Simulation summary

Crystal & Symmetry & System & Method & Remark & Result \\
\hline
orthorhombic YSc₂InAlN₅ & Imm2 & - & DFT-r2SCAN & - & hole mass (harmonic mean over directions) 0.460 m_e \\
rhombohedral BiSbTe₃ & R3m & nanosheet, 3 layers & PBE+D3(BJ) & - & hole mass (harmonic mean over directions) 0.346 m_e \\
In3Al2GaSe4Te2 & - & sheet & DFT-PBEsol & - & hole mass (harmonic mean over directions) 0.264 m_e; energy of mixing from In3Ga3Se4Te2 and In3Al3Se4Te2 as such sheets 3.309 meV/atom \\
monoclinic SnPtS₂Se₂ & Pm & - & DFT-PBE & doubtful: the gap is so narrow that the bands may be inverted & hole mass (harmonic mean over directions) 0.273 m_e \\